crystal & case & method & remark & uncorrected energy cost of creating a vacancy, taking O$_2$ at 0 K as the reference state [eV] \\
\hline
shorted FeCAP made of (001)-oriented Pca21 Hf$_{0.5}$Zr$_{0.5}$O$_2$ and Mo(110) electrodes & 8 cation planes thick, ordered alloy, bcc Mo strained to fit the film, abrupt single-domain model, polarization counted from cubic fluorite, polarized from bottom to top, with one O vacancy between cation planes 4 and 5 from the bottom, on a site that is fourfold in the bulk, one per 79 Å², neutral cell & LDA on r2SCAN+rVV10 geometries & not checked against measurements & 6.53 \\